Calculated properties

reaction Zr(CH2)* → Zr* + CH2* on Si-terminated ZrSi2(021) (axes c < a < b) by rev-vdW-DF2 → Zr-C distance in the transition state (breaking bond) 3.06 Å, magnitude of the transition state's imaginary frequency (rigid slab) 179 cm-1, net Bader charge on the adsorbate in the transition state -0.06 e, zero-point correction to the forward barrier -0.01 eV